Simulation summary

At the r²SCAN with hybrid band edges level, a film of a-Hf0.8Mg0.2O1.8 on GaN (remark: a learned potential made the glass) shows a ΔE_v (barrier for holes) of 1.06 eV.
According to r²SCAN+rVV10 with HSE06 band edges, the VFeSb (110) [F-43m]/InP (110) [F-43m] interface has a barrier height for holes going from VFeSb to InP of 0.631 eV and a barrier height for electrons going from InP to VFeSb of 0.694 eV.